| crystal | case | functional | remark | lattice thermal conductivity (LTC) with 1 × 10^21 defects/cm^3 at T = 300 K [W/m·K] |
|---|---|---|---|---|
| 4H-SiC | Co_C, 4H polytype, quasi-cubic (k) C site, charge +1, Co relaxed off the site, like an interstitial beside a vacancy, no free-carrier scattering, averaged over directions | r2SCAN + T-matrix and Boltzmann transport | this method missed its lab check on dopants that give free carriers; the defect's scattering is probably a little low; rough, as it's largely extrapolated to long waves | 47.4 |